formula, symmetry, method, formation energy from the elements [eV per atom]
Al₄CoNi₂, P4/mmm, PBEsol, -0.55
Ag₆CaSn₂, P4/mmm, SCAN+rVV10, -0.16